Calculations on C4H5N3O2 (P21/c) with r2SCAN+rVV10 yield a ΔE(VB1–VB2) of 0.00 eV.